crystal  space group  case  method  remark  result
ordered ZnS₀.₅Se₀.₅  P-4m2  -  WC  doubtful: it includes the strain energy of another functional's geometry  total energy with respect to the Cm structure 3.34 meV/atom
Ge₂Si  P3m1  -  r²SCAN  without LO-TO splitting  maximum zone-center phonon frequency (no LO-TO splitting) 408 cm^-1
MoWSeTe₃  P3m1  -2.4% biaxial strain in the (0001) plane, other dimensions held  HSE06  -  computed smallest direct gap 1.385 eV
MoTi₂Hf₂N₅  I4mm  -  PET-OMat-S (machine-learned potential)  -  wavenumber of the lowest-lying optical phonon at the Brillouin zone centre (negative if imaginary) -60.93 cm^-1